DFT results

Q: What does r2SCAN+rVV10 give for LiOsCl6 [C2/m]?
A: The cohesive energy E_c including the spin-orbit interaction is 3.22 eV/atom.